## orthorhombic MnNiGe(010) slab (Pnma), 5.4 Å film
N12 results
remark: doubtful: it includes the strain energy of another functional's geometry
surface energy: 2.31 J/m²

## monoclinic Ga₂AlBAs₄(010) slab (Cm), 3.8 Å film
optPBE-vdW results
remark: doubtful: it includes the strain energy of another functional's geometry
surface energy: 0.55 J/m²